Eu$_2$TeF$_2$ (space group #139) by DFT-r2SCAN -> magnetization M 2.80 Bohr magnetons per atom
gadolinium ditelluride (space group #71) by DFT-r2SCAN -> magnetization M 0.00 Bohr magnetons per atom
potassium hexafluoroosmate(V) (space group #148) by r2SCAN+rVV10 -> magnetization M 0.00 Bohr magnetons per atom
MgMn$_2$Te$_3$ (space group #193) by r2SCAN+rVV10 -> magnetization M 0.00 Bohr magnetons per atom
GdPt$_2$Sn (space group #194) by r2SCAN+rVV10 (remark: the magnetic order is undecided) -> magnetization M 1.80 Bohr magnetons per atom
LiCuSe (space group P42/mmc) by DFT-HSE06 -> magnetization M 0.00 Bohr magnetons per atom
Cs$_3$SrTlPb$_3$ (space group #11) by DFT-r2SCAN -> magnetization M 0.00 Bohr magnetons per atom
As$_2$P$_2$Te (space group #4) by DFT-r2SCAN -> magnetization M 0.00 Bohr magnetons per atom
caesium arsenide (space group #63) by DFT-r2SCAN -> magnetization M 0.00 Bohr magnetons per atom
Gd$_2$PdSe$_4$ (space group #122) by DFT-r2SCAN -> magnetization M 0.00 Bohr magnetons per atom
TbTa2B6 (space group P6/mmm) by DFT-PBE (remark: 4f moments left out) -> magnetization M 0.00 Bohr magnetons per atom
RbCoO$_2$ (space group #64) by r2SCAN+rVV10 -> magnetization M 0.00 Bohr magnetons per atom
CdFeF4 (space group I4/mcm) by r2SCAN+U -> magnetization M 0.00 Bohr magnetons per atom
Cr3O5 (space group C2/c) by r2SCAN+U -> magnetization M 1.00 Bohr magnetons per atom
Sr$_8$Fe$_2$As$_2$Se$_7$ (space group #12) by r2SCAN+rVV10 -> magnetization M 0.00 Bohr magnetons per atom
half-Heusler TmNiBi by DFT-r2SCAN (remark: 4f moments left out) -> magnetization M 0.00 Bohr magnetons per atom